Computed values

At the rev-vdW-DF2 level, a neutral vacancy on the gold sublattice (VAu) in tetragonal BiAuSr2 (P4/mmm, no. 123) (32-atom cell) shows a mean density of states in a window of roughly ±0.4 eV centred on E_F of 0.347 states/eV per atom.

At the DFT (PBEsol) level, monoclinic MoV2TiSi2 (Pm, no. 6) shows a bulk modulus of 188 GPa.

According to HSE06 hybrid DFT, a (010) film of BeHg4Te5 (about 9 Å thick (on the ordered crystal's own axes)) has a valence band maximum below the vacuum level of 5.37 eV.

According to r2SCAN+SOC, tetragonal Ti5Se4 (I4/m, no. 87) has a mean density of states in a window of roughly ±0.4 eV centred on E_F of 0.741 states/eV per atom.

According to MACE-MPA-0 (machine-learned potential), a copper-on-nickel substitution (CuNi) (12-fold site) in monoclinic Ni12Zr (C2/m, no. 12) (1 in 24) has a substitution energy of 0.13 eV.

According to r2SCAN+SOC, monoclinic Bi4Ti (001) (C2/c, no. 15) (6.8 Å film) (remark: doubtful: the cells may differ in a second way, such as a distortion that only some of them made, so their differences needn't come from the stated change) has a mean density of states in a window of roughly ±0.2 eV centred on E_F of 0.402 states/eV per atom.

At the MACE-MPA-0+D3(BJ) (machine-learned potential) level, a neutral O interstitial in Cd5Zn3S7Te (Cm) (32-atom cell, from the pure elements) shows a defect formation energy of -0.51 eV.

At the r2SCAN meta-GGA level, orthorhombic Al5Rh6Ti (Cmmm, no. 65) shows a ΔH_f of -1.13 eV atom⁻¹.

According to rev-vdW-DF2, a neutral Ag-on-Sn antisite in Ag2SnSb (P21/m) (32-atom cell) has a mean density of states in a window of roughly ±0.4 eV centred on E_F of 0.374 states/eV per atom.

At the r2SCAN meta-GGA level, monoclinic Zn7Ir3 (010) (C2/m, no. 12) (7.7 Å film) shows an average distance from each atom to its closest neighbor of 2.499 angstrom, a slab thickness between the outermost nuclei of 6.468 angstrom and a shortest interatomic distance of 2.417 angstrom.

At the r2SCAN meta-GGA level, a neutral lithium interstitial defect (Li_i) in tetragonal TiSiC2 (P-4m2, no. 115) (32-atom cell) shows a calculated widest DOS gap near the Fermi level E_F of 0.950 eV and a calculated ε(lowest unoccupied) − ε(highest occupied) of 0.000 eV.

At the mBEEF level, rhombohedral Sn4Pt2Rh (10-11) (R-3m, no. 166) (7.2 Å film) (remark: doubtful: it includes the strain energy of another functional's geometry) shows a surface energy of 0.88 J m-2.

According to DFT (PBEsol), a neutral native arsenic interstitial (As_i) in orthorhombic ordered GaAs0.125Sb0.875 (Amm2, no. 38) (32-atom cell) (remark: doubtful) has a total spin magnetic moment of the cell of 0.333 μB and a maximum local spin moment of 0.093 μB.

At the DFT (PBEsol) level, AgIn8 (I4/mmm) shows a volume of 24.2 Å^3/atom.

At the TM level, a manganese-on-ruthenium substitution (MnRu) in monoclinic AgRuO4 (C2/c, no. 15) (1 in 4) shows a mean density of states in a window of roughly ±0.4 eV centred on E_F of 0.422 states/eV per atom.

According to r2SCAN meta-GGA, monoclinic Co2PdFe2Mn (P2/m, no. 10) has a mean density of states in a window of roughly ±0.4 eV centred on E_F of 0.511 states/eV per atom, a degree of spin polarisation around E_F of -48.72 % and a maximum local spin moment of 3.853 μB.

At the HSEsol level, As substituting for Te (site 2 of 3) in Zr2Ti2Se5Te3 (P1) (1 in 9) shows a mean density of states in a window of roughly ±0.4 eV centred on E_F of 0.139 states/eV per atom.

According to HISS, TiNb4Mo5 (P4/mmm) has a calculated E_g of 0.00 eV.

According to DFT (PBEsol), triclinic Al4GaInP6 (P1, no. 1) has a mean clamped-ion dielectric constant of 9.078 and a static refractive index n(0) averaged over directions of 3.013.

According to DFT (PBEsol), a thin (100)-oriented layer of AuPd (about 9 Å thick ({0001} on the underlying hexagonal axes), with Hg for the outermost Au) (remark: doubtful: the cells may differ in a second way, such as a distortion that only some of them made, so their differences needn't come from the stated change) has a mean density of states in a window of roughly ±0.2 eV centred on E_F of 0.590 states/eV per atom.

According to DFT (PBEsol), the (100) surface of Mn3Fe4 (I4mm) (4.9 Å film) (remark: doubtful) has an average distance from each atom to its closest neighbor of 2.369 angstrom, a slab thickness between the outermost nuclei of 4.035 angstrom and a shortest interatomic distance of 2.288 angstrom.

At the OFR2 level, tetragonal Au2Co4Mn2N (I4/mmm, no. 139) shows a net magnetization of 1.23 μ_B/atom.

At the r2SCAN meta-GGA level, monoclinic SnAgPd4 (C2/m, no. 12) shows a mean density of states in a window of roughly ±0.2 eV centred on E_F of 0.375 states/eV per atom.

According to HISS, tetragonal Pt8Ir (110) (I4/mmm, no. 139) (11.7 Å film) has a calculated E_g of 0.00 eV.

At the DFT (PBEsol) level, the (110) surface of TaMo8 (I4/mmm) (13.3 Å film) shows a surface energy of 3.16 J m-2.

According to r2SCAN-L, Pb substituting for Sn in HfZrSn (P4/nmm) (1 in 8) (remark: doubtful: it includes the strain energy of another functional's geometry) has a substitution energy of 0.79 eV.

According to PBEsol0, a neutral vacancy on the rubidium sublattice (VRb) (site 3 of 3) in monoclinic Cu2KRb3P2 (Pm, no. 6) (32-atom cell) (remark: doubtful) has a total spin magnetic moment of the cell of 1 μB.

According to SCAN, tetragonal Sn2LaO6 (I-42m, no. 121) has a calculated E_g of 0.00 eV.

At the DFT (PBEsol) level, tetragonal NiPdFe2 (100) (I4/mmm, no. 139) (7.2 Å film) shows a WF of 4.67 eV.

According to PET-OMat-S (machine-learned potential), Be2Zn2Te3S (Cm) has a ΔH_f of -0.44 eV atom⁻¹.

At the BEEF-vdW level, tetragonal Co2Cr2VNb3 (I4mm, no. 107) shows a mean density of states in a window of roughly ±0.4 eV centred on E_F of 1.086 states/eV per atom and a V2CrCo–Nb2CrCo mixing energy (P4/mmm endmembers as reference) of 26.93 meV/atom.

According to DFT-LDA, a tellurium-on-sulfur substitution (TeS) (site 2 of 2) in a sheet of HfS2Br2 (1 in 12) has an E_vac − E_CBM of 4.61 eV.